Simulation summary

crystal  symmetry  case  method  remark  result
gaseous Si(tBu)Cl3  -  name: (tert-butyl)trichlorosilane  binary-encounter-Bethe (BEB) theory on G0W0 levels//ωB97X-D3(BJ)  not checked against measurements  electron energy E_max at peak ionization cross section 70 eV
surface reaction CH3NH_ads → CH2NH_ads + H_ads on RuAl(110), Al/Ru termination  -  -  optB88-vdW//rev-vdW-DF2  the same calculation in rev-vdW-DF2 missed its lab check  activation energy (E_a) relative to the adsorbed reactant state 0.54 eV
single Co adatom on Ru-substituted Ta(110) (Ru in 1/4 of the top layer)  -  -  transition-state theory on RPBE with r2SCAN+rVV10's prefactor  not checked against measurements; may be too low, as the atom has already sunk at this saddle; the added element's arrangement is assumed; the prefactor is assumed, and may be tenfold off  exchange rate per path with a surface atom at 25 °C 23 s⁻¹; exchange rate per path with a surface atom at 100 °C 4200 s⁻¹; exchange rate per path with a surface atom at 250 °C 1.5e+06 s⁻¹; exchange rate per path with a surface atom at 400 °C 4e+07 s⁻¹
2H-MoTe2  P63/mmc, no. 194  K-on-Mo substitution  HSE  this charge state isn't settled  shortest K–Te bond length, q = -3 2.99 Å; K displacement from the ideal lattice site, charge state -3 0.09 Å
amorphous HfO2 with 6.7 F per nm²  -  surface Hf atom (bonded to 3 O and 3 F, and to Cl of the adsorbate; 2.7 Å below the adsorbate-free surface's top heavy atom) beside intact adsorbed TaCl5, coverage 0.84 per nm²  r2SCAN+rVV10  one small patch, and a learned potential made the glass; the surface is metastable, as it has a lower form  distance from Hf to its nearest bonded O neighbour 1.95 Å; longest Hf-O bond distance 2.03 Å; distance from Hf to its nearest bonded F neighbour 2.19 Å; longest Hf-F bond distance 2.23 Å; distance from surface Hf to the bonded Cl atom of the adsorbate 2.75 Å
MoSi2  I4/mmm, no. 139  V_Si–B complex, 5 Si and 5 Mo around the boron atom  r²SCAN  rough, from a coarse k-mesh  Ω_rel -5.1 Å^3
GaN  -  Sc-on-Ga substitution paired with a P-on-N substitution, spin-polarized, total moment 1 μB at charge state +1 and 0 μB at charge state 0  DD-r2SCAN  the pair isn't bound at some charges; such barriers missed their lab check, and real ones can be far lower  classical electron capture barrier at charge +1 from the configuration coordinate diagram 2.49 eV
antiparallel bilayer of H-WTe2 on SnS2 in AbC AcA stacking  -  stacking sequence read from the bottom up, capital letters denote anions, lattice-matched by strain  optB86b-vdW  not checked against measurements; rough, as the gap is nearly or fully closed; sensitive to the choice of valence shells  vertical separation between the closest atomic planes of neighboring layers 3.118 Å
Si(001)-2×1 with all other surface sites capped by Cl  -  band of the Se-H stretch of weakly hydrogen-bonded SeH bonded to Si (one mode per cell) at the reacting site after the step H2Se(g) → SeH* + H* (at the two atoms of one dimer (bare Si and bare Si)), lateral cell size 2.4 nm²  r2SCAN+rVV10  the product may have lower forms; rough for a hydrogen-bonded group  anharmonic frequency (Morse estimate) 2293 cm⁻¹
AlP (F-43m) with Te on 3.12% of the P sites (7.6×10²⁰ cm⁻³)  -  periodic array of neutral dopants, at the undoped r2SCAN lattice, no spin-orbit coupling  LAK on r2SCAN geometries  the same calculation in HSE06 missed its lab check  Drude effective mass of the dopant-free host with as many conduction electrons, modelled with rigid bands 0.450 m0; ħω_p (unscreened, undoped host in the RBA, equal electron density) 1.53 eV
amorphous In-Ga-Zn oxide (In:Ga:Zn = 1:4:1)  -  O atom (bonded to 3 Ga; 2.66 Å from the defect) at interstitial H (charge -1; as a hydroxyl; nearest metals Ga at 2.4 Å, Zn at 2.4 Å, Ga at 2.5 Å, Ga at 2.5 Å and In at 2.8 Å)  HSE06 on r2SCAN geometries  such values missed their lab check; a learned potential made the glass; metals trap two of the electrons, and in HSE06 such forms are almost never as stable as charge +1  oxygen-17 quadrupolar coupling C_Q 6.24 MHz
ZrN  Fm-3m  free-standing 2.29 nm thick (100) film, 10 atomic layers, 300 K, current along [011]  PBEsol on rescaled r2SCAN geometries  not checked against measurements  ballistic conductance per unit width 31.3 G₀/nm; ballistic conductance per unit area 1.07 ×10¹⁵ S/m²; Sharvin conductance per unit area relative to the bulk value 0.932; conductivity normalised by its bulk value at the same constant τ 0.843
shorted capacitor of wurtzite Al0.67Sc0.33N (0001) on Pt(111) and under W(110)  -  8 cation planes thick, ordered alloy with zigzag chains of the rarer cation, fcc Pt and bcc W strained to fit the film, abrupt single-domain model, polarized toward the top interface  PBEsol with a finer k-mesh on r2SCAN+rVV10 geometries  the same calculation in HSE06 missed its lab check; an electrode reconstructed  electron barrier height for polarization directed away from the interface 1.50 eV; Φ_n (P pointing toward the interface) 1.14 eV; p-type Schottky barrier with polarisation pointing away from the interface 1.23 eV; hole Schottky barrier height with polarization pointing toward the interface 1.59 eV
the reaction Si3H8* → SiH3SiH2SiH2* + H* on Si-terminated C54-TiSi2(111) precovered with 4.4 CH3CH(CH3)O per nm²  -  1.36 nm² cell  RPBE//rev-vdW-DF2  the surface itself rearranges; the layer rearranges into a lower form than its reference; an adsorbed state may be short-lived; it may split as it lands; the layer has a lower arrangement that the search missed; the saddle has no imaginary mode on a rigid slab; counts from the reactant's rearranged layer; the top may be too high, as its layer is in a higher form than the reactant's; the search may have missed a lower arrangement of the layer; the barrier may be too low, as DFT didn't follow the whole path; the reactant is unbound in this method, so this means little  activation energy (E_a) relative to the adsorbed reactant state 3.37 eV
polar Pca2₁ phase of Hf0.5Zr0.5O2 with 6.25 cat.% Lu and compensating vacancies on 1.56% of O sites  -  -2% biaxially strained (111) film, disorder represented by a single Hf15Zr15Lu2O63 SQS, concerted polarization flip, polar and spacer layers exchanging roles  r²SCAN  not checked against measurements  polarisation switching barrier 45.0 meV per formula unit; energy offset of the reversed-polarization state from the starting state, without dopant migration 17.5 meV per formula unit; P_s = ΔP/2 along the c axis 51.6 μC/cm2
amorphous gallium-zinc oxide (5:1 Ga:Zn)  -  O atom (bonded to 3 Ga; 3.84 Å from the defect) at interstitial H (charge +1; as a hydroxyl; nearest metals Ga at 2.3 Å, Zn at 2.3 Å, Ga at 2.7 Å, Ga at 3.0 Å and Ga at 3.6 Å)  LAK on r2SCAN geometries  such values missed their lab check; a learned potential made the glass  oxygen-17 quadrupolar coupling C_Q 4.19 MHz
O vacancy near the o-Hf0.5Zr0.5O2(100)/a-Al2O3 interface  -  0.8 Å into the orthorhombic Hf0.5Zr0.5O2 from interface 1, at a site bonded to 1 Al + 1 Hf + 1 Zr, Fermi level at the VBM of orthorhombic Hf0.5Zr0.5O2, against O2 molecules  HISS  one site in one model; not checked against measurements  formation energy, charge state +2 -3.69 eV; formation energy, charge state +1 1.48 eV; formation energy, charge state 0 6.83 eV
fluorinated wurtzite ZnO(10-10) with 11.9 F/nm²  -  ligand transfer F* + SiHCl3 → Cl* + SiHFCl2, which hands Cl to a top Zn atom (originally bonded to 4 F and 1 O), lateral cell area of 1.34 nm²  HSE06-D3(BJ)//r2SCAN+rVV10  not checked against measurements; the ligand ends on another atom; the surface is metastable, as it has a lower form  reaction energy from the most stable bound state found to the separated products 0.54 eV
zinc-blende GaP  F-43m  vacancy of P, net spin 0 μB at charge +1 and 1 μB at charge 0  HISS  one charge is never the lowest (negative U); such values missed their lab check  reorganization energy in charge state +1, from the optimized geometry of charge state 0 0.50 eV; reorganization energy in charge state 0, from the optimized geometry of charge state +1 0.38 eV
bare Cu2O(111)  -  surface Cu atom (bonded to O, and to N of the adsorbate; 0.4 Å below the adsorbate-free surface's top heavy atom) beside reacted SiH2(NEt2)2 (split into C8H21N2Si (on Cu and O) and H (on Cu)), coverage 0.81 per nm²  PBEsol ΔSCF on r2SCAN+rVV10 geometries  its lab check passed, but had no case like this; another termination may be more stable; the surface is metastable, as it has a lower form; includes a rearrangement of the slab; its calibration, in a metal, may not carry over; other products may be lower; less sure for a transition metal in a compound  Cu 2p3/2 BE (vs. E_vac of the adsorbate-free surface, one-point calibration to experiment) 938.00 eV
β-Si3N4(0001) with 6.0 NH2 and 6.0 NH per nm²  -  reaction N-H* + SiMe(OMe)3 → N-SiMe(OMe)2* + MeOH (first ligand exchange), 1.50 nm² cell  HSE06-D3(BJ)//r2SCAN+rVV10  not checked against measurements  pre-reaction adsorption energy (negative = energetically favorable) -0.71 eV; reaction energy from separated reactants to separated products -0.19 eV; E(adsorbed products before desorption) − E(separated reactants) -0.29 eV; desorption energy E_des of the gaseous product 0.10 eV
TaN  P-6m2, no. 187  isolated 3.05 nm thick (10-10) slab, thickness: 24 atomic layers, surfaces: nonequivalent, top termination: Ta, temperature: 300 K, current direction: [0001]  r²SCAN  not checked against measurements  ballistic conductance per width G/W at -0.2 eV relative to the Fermi level 11.2 G₀/nm; ballistic conductance per width G/W at -0.1 eV relative to the Fermi level 8.87 G₀/nm; ballistic conductance per width G/W at +0.1 eV relative to the Fermi level 5.76 G₀/nm; ballistic conductance per width G/W at +0.2 eV relative to the Fermi level 4.97 G₀/nm
gaseous CrO2(OH)(OiPr)  -  name: hydroxo(isopropoxo)dioxochromium  ωB97X-D3(BJ)  -  zero-point energy E_ZP 3.283 eV
amorphous In-Ga-Zn oxide (In:Ga:Zn = 2:1:3)  -  O atom (bonded to 1 In and 3 Zn; 2.91 Å from the defect) at an O vacancy (charge +2; the missing O was bonded to 3 In and 1 Zn; nearest metals In at 2.2 Å, Zn at 2.4 Å, In at 2.4 Å, In at 2.5 Å and Zn at 2.8 Å)  LAK on r2SCAN geometries  such values missed their lab check; a learned potential made the glass; the sign means little, as η is near 1  oxygen-17 quadrupolar coupling C_Q -2.40 MHz
α-cristobalite SiO2(101) with 4.9 single silanols per nm²  -  band of the Si-O stretch of O bonded to Mo and Si (mixed with the Mo-O stretch of O bonded to Mo and Si; one mode per cell) at the reacting site after the step O-MoCl4* + H2O → O-MoCl3(OH)* + HCl (earlier: MoCl5 binds at O-H and loses Cl as HCl), 1.6 nm² cell  GGA-PBEsol  such values missed their lab check in r2SCAN+rVV10; the product may have lower forms  harmonic frequency ω 956 cm⁻¹
amorphous In-Ga oxide (In:Ga = 3:1)  -  In atom (bonded to 5 O; 2.84 Å from the defect) at an O vacancy (charge +2; the missing O was bonded to 3 In; nearest metals In at 2.4 Å, In at 2.6 Å, In at 2.8 Å, In at 2.8 Å and Ga at 2.9 Å)  r²SCAN  such values missed their lab check, which had only other elements; a learned potential made the glass  C_Q (e²qQ/h) of ¹¹⁵In 267 MHz; quadrupole asymmetry parameter η 0.79
COOH on Rh(211) precovered with C5HF6O2 (hfac) at 1.7 per nm²  -  1.78 nm² cell, hfac: hexafluoroacetylacetonate  rev-vdW-DF2  this method missed its lab check on clean surfaces; the layer has a lower arrangement that the search missed; the search may have missed a lower arrangement of the layer  formation energy w.r.t. H2O(g) + CH4(g) + H2(g) 0.73 eV
dissociation step Ir(CH2CHCH2)(CO)3(ad) → Ir(CO)3(ad) + CH2CHCH2(ad) on Ir(111) precovered with 3.1 × 10¹⁴ CH2CHCH2/cm²  -  simulation cell of 1.61 nm² in the surface plane  harmonic transition-state theory on optB88-vdW//rev-vdW-DF2  the same calculation in rev-vdW-DF2 missed its lab check on clean surfaces' barriers; a bond is so stretched that an adsorbate may be little more than its pieces; a ligand is bound by another atom than usual; the barrier may be far too high, as the path may not begin at the reactant's lowest pose; may be too fast, as any rise to the separated fragments isn't counted  base-10 logarithm of the forward reaction rate constant in s⁻¹ at 200 °C 7.4; base-10 logarithm of the forward reaction rate constant in s⁻¹ at 300 °C 8.6; base-10 logarithm of the forward reaction rate constant in s⁻¹ at 400 °C 9.4
Ge(111), with one H on each top Ge atom  -  etch step (*Ge)GeH2(OH) → *GeH + GeH(OH)(g) (GeH(OH) leaving), 1.25 nm² cell  r2SCAN+rVV10  -  Ge-H distance at the transition state (a bond that the reaction forms) 2.48 Å; germanium–hydrogen separation in the transition state for the bond that breaks 1.54 Å; TS bond distance of the Ge–Ge bond cleaved in the reaction 2.71 Å; lower bound on the imaginary frequency of the transition state 610 cm⁻¹
SiO2 on Si(001) (model 2)  -  Si dangling bond (backed by three Si, a centre of the Pb family) near the interface, 1.2 Å into the Si from interface 2, total charge 0, reaction: Si-H + NH3 → Si-NH2 + H2  r²SCAN  one path at one site in one model; the bonds that change differ from those named; the products have a lower arrangement; only H's modes are counted; not checked against measurements  forward-barrier shift from zero-point motion with hydrogen -0.203 eV; zero-point correction to the forward migration or reaction barrier for ²H -0.144 eV; ZPVE correction to the reverse reaction barrier with H -0.046 eV; ZPVE correction to the reverse reaction barrier with D -0.033 eV; ΔZPE of reaction for H -0.157 eV; ZPE correction to the reaction energy (D) -0.111 eV
AlN  -  Mo-on-Al substitution, charge -1, spin 2, about C1 symmetry, nucleus: Al with 4 N at 1.82 to 1.91 Å, 3.11 Å from the atom with the most spin  PBEsol on HSE06 geometries  -  aluminum-27 nuclear quadrupole coupling eQV_zz/h -4.73 MHz; site spin magnetisation (Voronoi-cell integration) 0.057 electrons
amorphous Ga-Zn oxide (Ga:Zn = 1:5)  -  Zn atom (bonded to 4 O; 3.74 Å from the defect) at interstitial H (charge -1; as H on metal; nearest metals Zn at 1.6 Å, Zn at 1.7 Å, Zn at 2.4 Å, Zn at 2.4 Å and Zn at 3.0 Å)  LAK on r2SCAN geometries  such values missed their lab check; a learned potential made the glass; usually not the lowest form at this charge  ⁶⁷Zn NQCC (C_Q) 19.9 MHz